DFT results

Task: estimate the r2SCAN result for Na2CoS2 in P-4m2.
Answer: volume 19 Å³ per atom

Task: estimate the r2SCAN result for IrRh3LuB4 in P21/m.
Answer: formation energy -0.6 eV per atom

Task: estimate the r2SCAN result for NbFe3N4 in Pm-3m.
Answer: volume 10 Å³ per atom

Task: estimate the r2SCAN result for IrAlSi in C2/m.
Answer: volume 15 Å³ per atom